Calculated properties

| Compound | Case | Theory | Remark | Ge 3d5/2 BE (vs. E_vac of the adsorbate-free surface, one-point calibration to experiment) [eV] | Binding energy offset of the germanium 3d5/2 photoemission peak from the substrate's own peak [eV] | Initial-state component of the Ge 3d5/2 binding energy shift with respect to the substrate line [eV] | Final-state contribution to the Ge 3d5/2 core-level shift relative to the substrate peak [eV] |
|---|---|---|---|---|---|---|---|
| bare Ge(100), with buckled dimers (p(2×2)) | surface Ge atom (bonded to 3 Ge, and to C of the adsorbate; 0.4 Å below the adsorbate-free surface's top heavy atom) beside reacted ZnEt2 (split into C2H5Zn (on Ge) and C2H5 (on Ge)), coverage 0.78 per nm² | r2SCAN ΔSCF on r2SCAN+rVV10 geometries | its lab check passed, but had no case like this; a 3p hole stands in for the 3d one; other products may be lower | 33.95 | 0.15 | 0.00 | 0.15 |